Calculated properties

compound  symmetry  case  functional  result
La₈SiGe₅  I4̄  neutral H interstitial (Hᵢ), 28-atom cell  r2SCAN  largest shift of a host atom 0.144 Å
Sc₃BiSe₄S₂  P2₁/m  -  r2SCAN  density 5.194 g/cm³; mean distance to the nearest neighbour 2.675 Å; lattice constant a 11.21 Å; lattice constant b 3.928 Å; lattice constant c 11.22 Å; β of the conventional cell 110.5 °